Simulation summary

r2SCAN+rVV10 predicts that SO2 (space group Aea2) has a rms displacement at 298 K (S, a) of 0.194 Å, a rms displacement at 298 K (S, b) of 0.179 Å, a rms displacement at 298 K (S, c) of 0.189 Å, a rms displacement at 298 K (O, a) of 0.197 Å, a rms displacement at 298 K (O, b) of 0.214 Å and a rms displacement at 298 K (O, c) of 0.242 Å. r2SCAN+rVV10 gives PbFI on HfSe2 an interface dipole of -0.079 eV. HSE06 + spin-orbit coupling predicts that holes in Cu2S (space group P43212) has a Seebeck coefficient at 900 K (doping 1e+18 per cm³) of 828 μV/K, a Seebeck coefficient at 900 K (doping 1e+19 per cm³) of 630 μV/K, a Seebeck coefficient at 900 K (doping 1e+20 per cm³) of 432 μV/K and a Seebeck coefficient at 900 K (doping 1e+21 per cm³) of 234 μV/K. HSE06 + spin-orbit coupling gives electrons in smirnite (Bi2O2(TeO3)) a Seebeck coefficient at 300 K (doping 1e+21 per cm³) of -6 μV/K. r2SCAN predicts that orthorhombic La8In2Ga (space group Immm) has a field gradient Vzz (In) of -5.61 ×10²¹ V/m², a field gradient's asymmetry (In) of 0.01, a quadrupole coupling size (In) of 105 MHz, a highest NQR line (In) of 17.4 MHz, a field gradient Vzz (Ga) of -5.36 ×10²¹ V/m² and a field gradient's asymmetry (Ga) of 0.69. r2SCAN with HSE06 band edges predicts that the point defect Ta_Zr in monoclinic zirconium dioxide (in the growth that favours it most) has a formation energy with Fermi level at valence band top (charge 0) of 0.41 eV. r2SCAN gives hexagonal Y3IrPtIn3 (space group P-6) a field gradient Vzz (Ir) of 33.3 ×10²¹ V/m², a field gradient's asymmetry (Ir) of 0.00, a quadrupole coupling size (Ir) of 658 MHz and a highest NQR line (Ir) of 329 MHz. r2SCAN + spin-orbit coupling gives holes in rhombohedral antimony triselenide (space group R-3m) (remark: The undoped crystal's own electrons and holes change the coefficient by 10 μV/K or more up to 10¹⁸ per cm³ at 300 K, up to 10¹⁹ at 600 K and up to 10²⁰ at 900 K, and the second set's often at heavier doping and lower temperature too. Those values hang on the gap, and on giving electrons and holes the same relaxation time. r2SCAN usually makes a gap too narrow. HSE06 gives these bands a gap of 0.19 eV) a Seebeck coefficient at 300 K (doping 1e+21 per cm³) of 42 μV/K. r2SCAN + spin-orbit coupling predicts that electrons in Ca3Ga5 (space group Cmcm) (remark: The undoped crystal's own electrons and holes change the coefficient by 10 μV/K or more up to 10²¹ per cm³ at 300 K, up to 10²¹ at 600 K and up to 10²¹ at 900 K, and the second set's often at heavier doping and lower temperature too. Those values, of which some even have their sign reversed, hang on the overlap, and on giving electrons and holes the same relaxation time. r2SCAN can close a real gap. HSE06 gives these bands no gap) has a Seebeck coefficient at 600 K (doping 1e+21 per cm³) of 16 μV/K. r2SCAN with HSE06 band edges predicts that the point defect Nd_Ba in rhombohedral BaMg3(CO3)4 (space group R32) (remark: further charges may be stable) has a zero phonon line (hole capture at charge -1) of 5.01 eV. r2SCAN with HSE06 band edges gives the point defect N_C in 4H-silicon carbide (site 2b at 1/3 2/3 0.44) (remark: further charges may be stable) a transition level above valence band (+1/0) of 3.09 eV. In experiments on SiC (4H, P63mc), the defect level below the conduction band is 0.052 eV (for N, donor). r2SCAN with HSE06 band edges gives Nb on Hf's site in Ag2HfF6 (space group P-62m) (in the growth that favours it most) (remark: further charges may be stable) a formation energy with Fermi level in mid gap of 1.25 eV.